DFT results

MACE-MPA-0 (machine-learned potential) gives CoNi2Al3 (10-10) (P-3m1, #164) (14.0 Å film) a surface energy of 1.96 J/m². PET-OMAD-S+D3(BJ) (machine-learned potential) gives Al3PAs2 (11-20) (P3m1, #156) (9.9 Å film) a surface energy of 1.12 J/m². EAM (force field) predicts that Ti2TaMo3 (010) (Cmmm, #65) (9.2 Å film) has a surface energy of 1.88 J/m². DFT-PBE predicts that the (010) surface of FeB-type HfSi (Pnma) (7.5 Å film) has a surface energy of 1.88 J/m². SevenNet-0+D3(BJ) (machine-learned potential) gives ZnO (110) (F-43m, #216) (4.8 Å film) a surface energy of 1.18 J/m². DFT-PBE gives the (11-20) surface of MoRu (P-6m2) (8.2 Å film) (remark: doubtful: it includes the strain energy of another functional's geometry) a surface energy of 2.56 J/m². DFT-r2SCAN predicts that the (001) surface of cotunnite-type SrH2 (Pnma) (10.8 Å film) has a surface energy of 0.61 J/m². DFT (LDA) gives β-LiGaO2 (100) (5.4 Å film) (remark: doubtful: it includes the strain energy of another functional's geometry) a surface energy of 1.37 J/m². DFT-PBEsol gives the (010) surface of In3GaTe4 (P-1) (20.9 Å film) a surface energy of 0.37 J/m². spline MEAM (force field) predicts that bcc W (110) (4.5 Å film) has a surface energy of 2.82 J/m². In the lab, W (Im-3m) shows a mean surface energy of 2.9 J/m² (crystal-vapour). MACE-MPA-0 (machine-learned potential) predicts that Al2PAs (11-20) (R3m, #160) (11.8 Å film) has a surface energy of 0.71 J/m². MACE-MPA-0 (machine-learned potential) gives Ga5P4As (100) (Imm2, #44) (5.9 Å film) a surface energy of 0.71 J/m². DFT-r2SCAN gives the (010) surface of Ge2ScSbTe5 (Cm) (5.9 Å film) (remark: doubtful: it includes the strain energy of another functional's geometry) a surface energy of 0.10 J/m². DFT (LDA) predicts that alpha′-CoFe (110) (4.0 Å film) (remark: doubtful: it includes the strain energy of another functional's geometry) has a surface energy of 3.35 J/m². RPBE gives Ti2N (001) (I41/amd, #141) (6.5 Å film) (remark: doubtful: it includes the strain energy of another functional's geometry) a surface energy of 1.60 J/m². DFT-PBE gives C40 WSi2 (0001) (11.1 Å film) a surface energy of 1.91 J/m².